Co4Mo4GeSi3 (#5), substitutional Al impurity at the Si site (Al_Si) (site 1 of 2), 1-in-9 replacement; r2SCAN; substitution energy: 0.10 eV
MoTi2Ge2Si4 (#21), (001) surface plane, film thickness 19.6 Å; r2SCAN; mean distance to the nearest neighbour: 2.550 Å; distance between the film's outermost nuclei: 17.58 Å; shortest distance between two atoms: 2.500 Å
BaSn2Te3 (Pmc21), (110) surface, 12.3 Å film; BEEF-vdW (remark: doubtful: it includes the strain energy of another functional's geometry); surface energy: 0.36 J/m2
alpha-cristobalite GeO2 (#92), substitutional Na impurity at the Ge site (Na_Ge), 1-in-8 replacement; r2SCAN; net spin moment of the cell: 1 μB; largest spin moment on one atom: 0.444 μB